Calculated properties

tetragonal Zr4SiTe2 in I4/mcm; r²SCAN; average interband ε₂ between 800 and 2500 nm 27
TmPdZn in Pnma; r²SCAN; L* 80; a* (CIELAB colour) 2; b* value 6; colour coordinate C* (CIELAB) 7